DFT results

BaSrFe2O6 (space group P4/mmm) was studied in r2SCAN+U, where its net magnetic moment μ equals 0.80 Bohr magnetons per atom.
Ta2V4Ge3N3 (space group C2/c) was studied in r2SCAN meta-GGA, where its net magnetic moment μ equals 0.00 Bohr magnetons per atom.
Within r2SCAN meta-GGA, YZr4O9 (space group P1) is found to have a net magnetic moment μ of 0.07 Bohr magnetons per atom.
monoclinic Zn2Au8Cr (space group C2/m) was studied in r2SCAN meta-GGA, where its net magnetic moment μ equals 0.37 Bohr magnetons per atom.
Within r2SCAN meta-GGA, orthorhombic Ga2V5Nb (space group Pbam) is found to have a net magnetic moment μ of 0.07 Bohr magnetons per atom.
Within r2SCAN meta-GGA, AgCuAs2O6 (space group C2/c) is found to have a net magnetic moment μ of 0.00 Bohr magnetons per atom.
Within r2SCAN+rVV10, triclinic C17H11Cl2CuN3 (space group P-1) is found to have a net magnetic moment μ of 0.00 Bohr magnetons per atom.
Within r2SCAN meta-GGA, tetragonal AlZnTiSc (space group I-4m2) is found to have a net magnetic moment μ of 0.00 Bohr magnetons per atom.
orthorhombic Mg6Y5La (space group Cmmm) was studied in r2SCAN meta-GGA, where its net magnetic moment μ equals 0.01 Bohr magnetons per atom.
Within r2SCAN meta-GGA, Ba3Cu2O6 (space group I4/mmm) is found to have a net magnetic moment μ of 0.00 Bohr magnetons per atom.
Within r2SCAN meta-GGA, monoclinic NpCrBa2S6 (space group C2/m) is found to have a net magnetic moment μ of 0.00 Bohr magnetons per atom.
Within r2SCAN meta-GGA, monoclinic Pd8MnTe2 (space group C2/m) is found to have a net magnetic moment μ of 0.00 Bohr magnetons per atom.
Within r2SCAN meta-GGA, monoclinic Cr3Tl2Se6 (space group C2/m) is found to have a net magnetic moment μ of 0.75 Bohr magnetons per atom.
Within r2SCAN+rVV10, monoclinic PbKRb2Cl6 (space group P2_1/c) is found to have a net magnetic moment μ of 0.00 Bohr magnetons per atom.
tetragonal CoU6 (space group I4/mcm) was studied in r2SCAN meta-GGA, where its net magnetic moment μ equals 0.24 Bohr magnetons per atom.
tetragonal Pd12CoCr3 (space group P4/mmm) was studied in r2SCAN meta-GGA, where its net magnetic moment μ equals 0.00 Bohr magnetons per atom.